| Compound | Case | Theory | Net p spin on the atom (in its PAW sphere) [electrons] |
|---|---|---|---|
| baddeleyite-type HfO$_2$ | tungsten–lanthanum complex (W$_{\mathrm{Hf}}$–La$_{\mathrm{Hf}}$), charge -2, spin 3/2, about C1 symmetry, nucleus: O with 1 Hf at 2.02 Å, 1 W at 2.03 Å and 1 La at 2.24 Å, 2.03 Å from the atom with the most spin | HSE | 0.026 |